DFT results

[r2SCAN meta-GGA] In3 Ni2 (0001) surface (P-3m1, trigonal), ISPIN = 1: E_vac − EF = 4.28 eV
[r2SCAN meta-GGA] C3 Cr2 Ta2 (10-17) surface (R-3m, rhombohedral): E_vac − EF = 3.90 eV
[r2SCAN meta-GGA] TiB (Pnma), (210) surface: E_vac − EF = 4.21 eV
[r2SCAN meta-GGA] Na2 P1 Pd6 (110) surface (Fm-3m, cubic): E_vac − EF = 4.19 eV
[DFT (PBEsol)] N5 Sc4 Ti1 (001) surface (I4/m, tetragonal): E_vac − EF = 2.77 eV
[r2SCAN+rVV10] Ba4 K1 O5 (011) surface (Immm, orthorhombic): E_vac − EF = 3.24 eV
[r2SCAN meta-GGA] Er5 Pt2 Tl4 (010) surface (Pbam, orthorhombic): E_vac − EF = 3.58 eV
[r2SCAN meta-GGA] Mn5Si3-type Ti5Si3 (11-22) surface: E_vac − EF = 3.91 eV [expt.: Ti5Si3 (P63/mcm): work function = 3.71 eV]